Computed values

BaSrCrO4 (P21/m), (010) surface, 8.7 Å film; HISS; highest spin moment of any atom 1.637 μ_B
CaSc<sub>2</sub>Cu<sub>9</sub> (C2/m); DFT-r2SCAN (remark: doubtful: the k-mesh, or the interpolation on it, may be too coarse); mean density of states in a window of roughly ±0.4 eV centred on E<sub>F</sub> 0.572 states/eV per atom